DFT results

[rev-vdW-DF2] reaction CH3NCH* → CH3N* + CH* on Si/Ti-terminated C54-TiSi2(131) (axes a < b < c) (remark: the surface itself rearranges): TS C···N distance (bond cleavage) = 1.85 Å, magnitude of the TS imaginary frequency with the slab atoms held fixed = 444 cm-1, net Bader charge of the adsorbate at the transition state = -2.17 e, change in forward activation energy on including zero-point energy = -0.10 eV
[r²SCAN+rVV10//rev-vdW-DF2] elementary step AlH2(N(CH3)3)* → AlH(N(CH3)3)* + H* over the W(110) slab (remark: the same calculation in rev-vdW-DF2 missed its lab check): transition-state energy relative to the adsorbed reactant = 0.09 eV
[transition-state theory on r²SCAN+rVV10 (no better than guessing on published processes)] clean Co(0001) vs. amorphous SiO2 with 4.1 OH/nm², initial uptake of Mo(C6H6)2 with no inhibitor, 10 Pa precursor partial pressure (remark: this method missed its lab check on sticking probabilities; first steps on ideal surfaces, not a film's selectivity; one patch of a glass that a learned potential made; the limits are for a further step that takes 1 s or no time; the slab has a lower form; this approach missed its lab check on selectivity; uptake on Co(0001) may be too high; uptake on SiO2 may be too low): lower bound on the base-10 logarithm of the uptake rate on Co(0001) relative to SiO2 at 150 °C = 4.4, lower bound on the base-10 logarithm of the uptake rate on Co(0001) relative to SiO2 at 250 °C = 4.4, lower bound on the base-10 logarithm of the uptake rate on Co(0001) relative to SiO2 at 350 °C = 4.4, upper limit of log10(R_Co(0001)/R_SiO2) for uptake at 150 °C = 7.3, upper limit of log10(R_Co(0001)/R_SiO2) for uptake at 250 °C = 9.4, upper limit of log10(R_Co(0001)/R_SiO2) for uptake at 350 °C = 10.7
[PBEsol (partly with r²SCAN force constants) + T-matrix and Boltzmann transport] carbon (C) (space group Fd-3m, No. 227), Ca on a lattice site (Ca_C), defect charge -2, concentration 1e20 cm⁻³, carrier-phonon scattering not included (remark: the same calculation in r2SCAN missed its lab check on dopants that give free carriers; from a small supercell, whose images affect the defect strongly): average phonon-defect relaxation rate 1/τ at 4 THz, force-constant change only = 18 ns⁻¹, average phonon-defect relaxation rate 1/τ at 6 THz, force-constant change only = 1000 ns⁻¹, average phonon-defect relaxation rate 1/τ at 8 THz, force-constant change only = 68 ns⁻¹, average phonon-defect relaxation rate 1/τ at 12 THz, force-constant change only = 73 ns⁻¹, average phonon-defect relaxation rate 1/τ at 16 THz, force-constant change only = 160 ns⁻¹, average phonon-defect relaxation rate 1/τ at 24 THz, force-constant change only = 120 ns⁻¹